## CN₃RuTi₃ (Pmm2, No. 25)
PBEsol+DMFT results
largest lasting moment of a d shell in the paramagnet: 0.054 μB
largest instantaneous moment of a d shell: 1.423 μB
mass enhancement of the quasiparticles: 1.138

## CrAgTe4 (P2/m)
LDA results
remark: not the ground state
density of states within about 0.2 eV of the Fermi level: 0.423 states/eV per atom
spin polarisation near the Fermi level: -21.11 %
largest spin moment on one atom: 2.757 μB